First-principles data

formula; case; method; remark; Eckart tunneling factor at the highest transition state (100 °C); Eckart tunneling factor at the highest transition state (200 °C); Eckart tunneling factor at the highest transition state (300 °C); Eckart tunneling factor at the highest transition state (400 °C)
gas-phase conversion of Sn(CH3)2(OH)2 to Sn(CH3)(OH)3 via protonolysis by H2O with release of CH4; -; ωB97M-V//ωB97X-D3(BJ); -; 5.4; 2.5; 1.8; 1.5
Pt(acac)2 + CH3 → Pt(CH3C(O)CHC(CH2)O)(acac) + CH4 in the gas phase; acac: acetylacetonate; ωB97M-V//ωB97X-D3(BJ); -; 7.4; 3.2; 2.2; 1.8
gas-phase conversion of Ru(dmbd)(CO)2 into RuH(dmbd)(SH)(CO)2 through oxidative addition of H2S; dmbd: 2,3-dimethylbutadiene; ωB97M-V//ωB97X-D3(BJ); -; 1; 1; 1; 1
gas-phase reaction Co(tmeda)Cl2 + OH → Co(CH3N(CH3)CH2CHN(CH3)CH3)Cl2 + H2O; tmeda: tetramethylethylenediamine; ωB97M-V//ωB97X-D3(BJ); spin-contaminated; 1.7; 1.4; 1.3; 1.2
gas-phase conversion of GeH4 to GeH3PH2 via protonolysis by PH3 with release of H2; -; ωB97M-V//ωB97X-D3(BJ); -; 22; 4.1; 2.4; 1.8
gas-phase CH3OH activation by IrH(CO)3 through oxidative addition to yield IrH2(CH3O)(CO)3; -; ωB97M-V//ωB97X-D3(BJ); -; 5.1; 2.5; 1.8; 1.5
the gas-phase ligand exchange SnCl2 + SiH2Cl2 → SnHCl + SiHCl3; -; ωB97M-V//ωB97X-D3(BJ); -; 1; 1; 1; 1
gas-phase CH3CH2I activation by Pt(PF3)3 through oxidative addition to yield Pt(C2H5)I(PF3)3; -; ωB97M-V//ωB97X-D3(BJ); -; 1.1; 1.1; 1; 1